Computed values

ordered In$_{0.8}$Al$_{0.2}$P (#160)
functional: GFN1-xTB (tight binding)
elastic constant C44: 23.75 GPa
Poisson's ratio (Hill average): 0.328
Vickers hardness (empirical estimate): 3.955 GPa
longitudinal speed of sound in a polycrystal: 4.947 km/s
transverse speed of sound in a polycrystal: 2.501 km/s
elastic Debye temperature: 283.9 K

magnesium tin nitride (MgSnN$_2$) (#156)
functional: DFT (PBE)
remark: doubtful
elastic constant C44: 48.77 GPa
Poisson's ratio (Hill average): 0.287
longitudinal speed of sound in a polycrystal: 6.208 km/s
transverse speed of sound in a polycrystal: 3.394 km/s
elastic Debye temperature: 462.6 K

potassium copper manganese sulfide (KCuMnS$_2$) (#119)
functional: PET-OMat-S (machine-learned potential)
elastic constant C44: 7.12 GPa
Poisson's ratio (Hill average): 0.294
longitudinal speed of sound in a polycrystal: 3.799 km/s
transverse speed of sound in a polycrystal: 2.051 km/s
elastic Debye temperature: 246.6 K

Ge$_9$Si$_5$ (#160)
functional: MACE-MPA-0 (machine-learned potential)
elastic constant C44: 37.74 GPa
Poisson's ratio (Hill average): 0.261
Vickers hardness (empirical estimate): 6.497 GPa
longitudinal speed of sound in a polycrystal: 5.599 km/s
transverse speed of sound in a polycrystal: 3.184 km/s
elastic Debye temperature: 375.0 K